{"compound": "ThIrBi", "system": "(110)-cut slab, ~7 Å thick, outermost Th replaced by La", "method": "r2SCAN", "workfunction [eV]": 3.3}
{"compound": "RuCoNi2", "space_group": "R-3m", "system": "(11-20) face, 3.8 Å thick layer", "method": "PBEsol", "workfunction [eV]": 4.6}
{"compound": "AgCu2AuSn2", "space_group": "Cmcm", "system": "(010) face, 6.3 Å thick layer", "method": "r2SCAN+SOC", "workfunction [eV]": 4.3}
{"compound": "HfTa5W6", "space_group": "Immm", "system": "(001) face, 6.8 Å thick layer", "method": "PBEsol", "workfunction [eV]": 4.9}
{"compound": "TiMn2Sb", "space_group": "Fm-3m", "system": "(110) face, 4.2 Å thick layer", "method": "vdW-DF2", "remark": "doubtful", "workfunction [eV]": 3.8}
{"compound": "Ba2TiMnSe6", "system": "(10-10)-cut slab, ~12 Å thick, outermost Se replaced by S", "method": "PBEsol", "workfunction [eV]": 4.0}
{"compound": "La2AlSi", "space_group": "Amm2", "system": "(010) surface, 4.5 Å film", "method": "PBEsol", "workfunction [eV]": 2.9}
{"compound": "AgCu2Al", "space_group": "P4mm", "system": "(110) surface, 10.9 Å film", "method": "HSE06", "workfunction [eV]": 4.6}
{"compound": "TaGeTe4", "space_group": "Cmc21", "system": "two-dimensional structure, number of layers: 2", "method": "r2SCAN", "workfunction [eV]": 4.6}
{"compound": "TaNbPd", "space_group": "P4/nmm", "system": "(100) surface, 6.5 Å film", "method": "HSEsol+SOC", "workfunction [eV]": 3.9}
{"compound": "Pd2CuIn", "space_group": "P3m1", "system": "(11-20) face, 8.7 Å thick layer", "method": "HSE06", "workfunction [eV]": 4.1}
{"compound": "Pt5Pd", "space_group": "P4/mmm", "system": "(110) surface, 7.8 Å film", "method": "LDA", "workfunction [eV]": 5.9}
{"compound": "Ru3Pt5", "space_group": "P4/mmm", "system": "(110) face, 9.6 Å thick layer", "method": "LDA", "workfunction [eV]": 5.6}
{"compound": "PtPd2Te3Se3", "space_group": "P3m1", "system": "(11-20) face, 7.8 Å thick layer", "method": "BEEF-vdW", "workfunction [eV]": 5.0}
{"compound": "TaRh2Zn", "space_group": "I4/mmm", "system": "(100) surface, 10.2 Å film", "method": "WC", "workfunction [eV]": 4.4}
{"compound": "Zr2Pt2GaBi", "space_group": "I-42d", "system": "(110) face, 11.2 Å thick layer", "method": "PBEsol", "workfunction [eV]": 4.0}
{"compound": "La3AuZn2", "space_group": "P4/mmm", "system": "(110) face, 10.5 Å thick layer", "method": "PBEsol", "workfunction [eV]": 2.9}
{"compound": "Ta2RuCoSi2", "space_group": "R-3m", "system": "(11-20) face, 5.9 Å thick layer", "method": "HISS+SOC", "workfunction [eV]": 4.6}
{"compound": "BaCa", "space_group": "P4/nmm", "system": "(001) face, 9.0 Å thick layer", "method": "LDA", "workfunction [eV]": 0.7}
{"compound": "Sc3Rh", "space_group": "Pnma", "system": "(010) face, 8.4 Å thick layer", "method": "HSE06", "workfunction [eV]": 3.0}
{"compound": "Rb2RuCl5Br", "space_group": "I4mm", "system": "(100) surface, 14.1 Å film", "method": "WC", "workfunction [eV]": 5.6}
{"compound": "Sc2AsS", "space_group": "R-3m", "system": "(11-20) face, 3.7 Å thick layer", "method": "PBEsol", "workfunction [eV]": 3.5}
{"compound": "Pd13Si2", "space_group": "P-1", "system": "(100) face, 9.7 Å thick layer", "method": "HSE06", "workfunction [eV]": 4.6}
{"compound": "Zr2Pd4ZnAl", "space_group": "P-3m1", "system": "(10-10) face, 11.1 Å thick layer", "method": "r2SCAN", "workfunction [eV]": 3.8}